Computed values

* Ba2AuP [Fm-3m], +1.5% biaxial strain in the (111) plane, other dimensions held: PBEsol lowest zone-centre optic mode frequency (negative when imaginary) 57.80 cm⁻¹
* Ir4ScY3 [P4/mmm, #123]: r2SCAN a 3.297 angstrom, lattice parameter c 14.00 angstrom, density 11.79 g/cc, mean nearest-neighbour distance 2.890 angstrom
* Lu3Pd6AgAu2 [C2/m]: PET-OMat-S (machine-learned potential) E_form -0.9 eV atom⁻¹
* Rb2AsCl5 [I4mm]: PBEsol (remark: doubtful) average electron effective mass 1.38 m_e
* Pt2La2IBr [C2/m, #12]: rev-vdW-DF2 directional harmonic mean hole mass ⟨1/mh*⟩⁻¹ 0.675 m_e, E_mix (ref. LaPtI and LaPtBr, both P-3m1) 1.312 meV/atom
* Mo2MgO4 [Fd-3m, #227]: r2SCAN lowest zone-centre optic mode frequency (negative when imaginary) -538.4 cm⁻¹
* Al2GaN3 [P3m1, #156]: PET-OMAD-S (machine-learned potential) average κL at 300 K 129.6 W/(m K), κL perpendicular to c at 300 K 152.8 W/(m K), lattice thermal conductivity κL along c at 300 K 83.24 W/(m K), lattice thermal conductivity (κxx + κyy + κzz)/3 at 300 K with one isotope per element 136.5 W/(m K)
* wurtzite cadmium monoxide [P6_3mc, #186], biaxial ε∥ = +4.5%, (10-10) plane: HISS calculated minimum direct energy gap 1.790 eV, strain-induced change in total energy 22.12 meV/atom, average in-plane stress (tensile positive) 5.178 GPa [expt.: unstrained CdO (rocksalt, Fm-3m): smallest direct gap = 2.35 eV (direct optical gap)]
* HgBeGeS4 [I-4, #82]: r2SCAN cell volume per atom 21 A^3/atom
* CuIr2Hf [I4/mmm, #139]: TM density of states N(E) averaged over approximately EF ± 0.2 eV 0.767 states/eV per atom, Fermi-surface average of vF 3.832 10⁵ m/s
* PbSr3O4 [Amm2, #38]: rVV10 average electron effective mass 0.60 m_e
* TiMo2RuN2 [Imm2]: SevenNet-0 (machine-learned potential) E_form -0.5 eV atom⁻¹
* SrGe4Se2S3 [Immm, #71]: r2SCAN lowest zone-centre optic mode frequency (negative when imaginary) -149.2 cm⁻¹
* OsRe7 [P-6m2, #187]: LAK (remark: doubtful: it includes the strain energy of another functional's geometry) E_form 0.0 eV atom⁻¹
* In4P2BiSb [P3m1, #156]: SOGGA E_form 0.0 eV atom⁻¹
* Be2HgCdTe4 [P3m1, #156]: evGW0@r2SCAN calculated band-gap energy 1.5 eV
* magnesium indium selenide (MgIn2Se4) [I-42m, #121]: r2SCAN cell volume per atom 29 A^3/atom
* Ba3AlO [Pm-3m]: rMS-RPBEl E_form -1.0 eV atom⁻¹
* Cd6SeTe5 [P-4m2, #115], lattice parameters set to Hg6SeTe5 values: optB86b-vdW calculated minimum direct energy gap 0.533 eV
* Ga7P5Sb2 [R3m, #160], lattice parameters set to In7P5Sb2 values: r2SCAN+SOC calculated band-gap energy 0.0 eV
* Cu3Ru5 [P-6m2, #187], lattice parameters set to Ru5Pt3 values: r2SCAN-L calculated band-gap energy 0.0 eV
* ordered Ba0.5Ca1.5Zn [P4mm, #99]: HSE06 Hill-averaged shear modulus GH 14.44 GPa, VRH Young's modulus 35.01 GPa, elastic stiffness constant C11 44.99 GPa, elastic stiffness constant C12 5.31 GPa, elastic stiffness constant C13 12.21 GPa, elastic stiffness constant C33 33.15 GPa
* Bi3Co4La2As [Amm2, #38]: r2SCAN density 9.206 g/cc, mean nearest-neighbour distance 2.619 angstrom, a 6.213 angstrom, unit-cell parameter b 6.325 angstrom, lattice parameter c 11.16 angstrom, average Bi-site bond length (4 nearest neighbors) 2.700 angstrom
* SnN2 [Pa-3]: LDA (remark: without LO-TO splitting) highest-frequency Γ mode without LO–TO splitting 936 cm⁻¹